GaLuNa$_{2}$S$_{4}$ (I$\bar{4}$, no. 82) by PET-OMat-S (machine-learned potential) -> bulk modulus 30 GPa